Computed values

## Ba₃Ge₅ in Cmcm, (110) slab, top layer Ge, then Ge and 2 Ba
r2SCAN results
work function: 2.7 eV

## S₄V₅ in I4/m, (100) slab, top layer S, then V
r2SCAN results
work function: 3.8 eV

## AlN₃Ti₄ in P6₃/mmc, (101̄0) slab, top layer half a layer of Ti₄N₂, then AlTi₂N₂
r2SCAN results
work function: 3.9 eV

## LaSi₅ in C2/m, (100) slab, top layer Si, then Si and Si
r2SCAN results
work function: 4.6 eV

## O₂₉Ta₁₂ in C2/m, (001) slab, top layer 2 O, then O, 2 O and 3 Ta
r2SCAN results
work function: 2.5 eV

## Rh2Al5 in P63/mmc, (10-10) surface, ending in half a plane of Al over Al
r2SCAN results
work function: 4.4 eV

## B₁₀NiTh₂ in Pbam, (100) slab, top layer B, then Ni
r2SCAN results
work function: 4.7 eV

## IrSn4 in Ccce, (010) surface, ending in 2 Sn over Ir
r2SCAN results
work function: 4.5 eV

## Si₂Ta₃ in P4/mbm, (110) slab, top layer half a layer of Ta₂Si₂, then Si
r2SCAN results
work function: 4.5 eV

## Ca4Ni2Zn3 in C2/m, (010) surface, ending in Ca4Ni2Zn3 over Ca4Ni2Zn3
r2SCAN results
work function: 3.0 eV

## Co₃La₄MnO₁₂ in P1̄, (100) slab, top layer half a layer of O, then O and O
r2SCAN results
work function: 4.4 eV

## ZrRhGa in P-62m, (10-10) surface, ending in ZrRhGa over Ga
r2SCAN results
work function: 4.1 eV

## Fe₁₁Si in Cmmm, (010) slab, top layer Fe₃Si, then 4 Fe
r2SCAN results
work function: 4.6 eV

## Zr3Si in P42/n, (110) surface, ending in 2 Zr over ZrSi
r2SCAN results
work function: 3.3 eV

## Ba4O3 in R-3m, (0001) surface, ending in Ba over O
r2SCAN+rVV10 results
work function: 3.5 eV

## AlNi₂Ta in Fm3̄m, (110) slab, top layer AlNi2Ta, then AlNi2Ta
r2SCAN results
work function: 4.5 eV

## AlBa₃O₅ in I4/mcm, (101) slab, top layer O, then O and Ba
r2SCAN results
work function: 5.3 eV

## In₂NiY in Cmcm, (100) slab, top layer In2NiY, then In2NiY
r2SCAN results
work function: 4.1 eV

## SbSc₂ in P4/nmm, (001) slab, top layer Sc, then Sb
r2SCAN results
work function: 2.9 eV

## A15 Nb3Ga in Pm-3n, (110) surface, ending in half a plane of Nb over Nb and Nb
r2SCAN results
work function: 3.8 eV

## Co₂HfSi₂ in I4/mmm, (001) slab, top layer half a layer of Hf, then Si
r2SCAN results
work function: 3.7 eV

## CaGe₂Ni₂ in I4/mmm, (103) slab, top layer Ni, then Ge
r2SCAN results
work function: 4.0 eV

## CaFeMnP₂ in I4̄m2, (101) slab, top layer P, then Mn
r2SCAN results
work function: 4.0 eV

## AgZnAl2 in R-3m, (0001) surface, ending in Ag over Al
r2SCAN results
work function: 4.6 eV

## Ba₃O₇RuZr in I4mm, (103) slab, top layer O, then Ba and ZrO
r2SCAN results
work function: 2.1 eV

## AuNdSn in P6₃mc, (0001) slab, top layer half a layer of Nd, then Au
r2SCAN results
work function: 2.0 eV

## Fe₆Ge₅ in C2/m, (110) slab, top layer FeGe, then Ge
r2SCAN results
work function: 4.5 eV

## Al₃Ni₅ in Cmmm, (001) slab, top layer Ni₂Al₂, then Ni₃Al
r2SCAN results
work function: 4.8 eV

## MgOSc₃ in Pm3̄m, (100) slab, top layer Sc₂O, then ScMg
r2SCAN results
work function: 3.2 eV

## AgCuTiTe3 in C2/m, (010) surface, ending in AgCuTiTe3 over AgCuTiTe3
r2SCAN+rVV10 results
work function: 5.1 eV

## Br₄CeLa in P2/m, (100) slab, top layer Br, then La
r2SCAN+rVV10 results
work function: 4.1 eV

## SSc₆Se₂ in P2₁/c, (001) slab, top layer Se, then Sc
r2SCAN results
work function: 2.7 eV